Task: estimate the HSE06 result for CuPd2Sn [Fm-3m, #225] (on the lattice of HfPd2Sn).
Answer: frequency of the lowest Γ-point optical mode (negative values denote imaginary frequencies) 71.45 cm-1

Q: What does HSEsol give for K2BeO2 [I4/mmm, #139]?
A: The V/N is 18 Å³/atom.

Task: estimate the PBEsol result for TaNb5 [Cmmm, #65].
Answer: frequency of the lowest Γ-point optical mode (negative values denote imaginary frequencies) 120.4 cm-1, electron-phonon coupling constant λ 1.253 and electron mean free path λ (300 K) 2.570 nm

Q: What does PBEsol give for Ti2Ta [Cmcm, #63] (on the lattice of Ti2V)?
A: The average DOS within approximately ±0.2 eV of the Fermi level is 1.116 states/eV per atom.

Q: What does rVV10 give for Zr4N4At3Br [Fmm2, #42]?
A: The V/N is 25 Å³/atom.

Q: What does MVS give for BaAs [P-6m2, #187]?
A: The calculated Eg (direct) is 1.256 eV.

Task: estimate the r2SCAN+rVV10 result for Ag2TlInI4 [P2/m].
Answer: E_f -0.6 eV/atom

Task: estimate the r²SCAN result for VP4 [C2/m, #12].
Answer: average DOS within approximately ±0.2 eV of the Fermi level 0.383 states/eV per atom, free-carrier plasma energy averaged over all directions 3.788 eV and (ρλ)_avg over directions 17.24 10⁻¹⁶ Ω m²